Simulation summary

Within r²SCAN, TiVSiC3 in P3m1 (applied [11-20]–[1-100] shear of +2.4%) is found to have a mean distance to the closest neighbouring atom of 1.920 angstrom, a smallest first-neighbour distance of titanium of 1.996 angstrom and a largest Ti–ligand distance in the first coordination shell of 2.111 angstrom. Within DD-RSH-CAM, ordered Si0.5Sn0.5 in P63mc is found to have a calculated band gap Eg of 0.88 eV. Within HSE, Cu2AgRh in Pmm2 (remark: without LO-TO splitting) is found to have a highest phonon wavenumber at q = 0 (without LO–TO splitting) of 220 1/cm. AlIn4AgSe8 in P-42m was studied in r²SCAN, where its cell volume per atom equals 28.5 Å^3/atom. Ga2B2As3Sb in R3m was studied in MACE-MPA-0 (machine-learned potential), where its modulus of rigidity (Hill average) equals 36.98 GPa, its E_VRH equals 95.47 GPa, its C11 equals 130.1 GPa, its C12 equals 50.28 GPa, its C13 equals 43.74 GPa and its C33 equals 149.1 GPa. Within CHGNet 0.3.0 (machine-learned potential), WMnBaO6 in P312 (+2% strain along the [11-20] axis, no transverse cell relaxation) is found to have a min. optical phonon freq. at Γ (imag. as negative) of 59.50 1/cm. Within MS0, RuTi4 in R-3m is found to have a ΔEf of -0.35 eV atom⁻¹. GeSn4C in Cm was studied in GGA-PBEsol, where its density of electronic states g(E) within roughly 0.2 eV on either side of the Fermi level equals 0.148 states/eV per atom. paramontroseite vanadium(IV) oxide in Pnma (applied [001]–[100] shear of +1.8%) was studied in GGA-PBEsol, where its total magnetic moment per atom equals 0.33 Bohr magnetons per atom. RhTiHf2 in P4/mmm was studied in GGA-PBEsol, where its ΔEf equals -0.44 eV atom⁻¹. ZnSiPSb in Cc (+1.5% equibiaxial strain in (001), other strain components zero) was studied in HSE, where its calculated band gap Eg equals 1.43 eV. Within r²SCAN+SOC, Al2PdFe in P4/mmm is found to have a density of electronic states g(E) within roughly 0.2 eV on either side of the Fermi level of 0.223 states/eV per atom.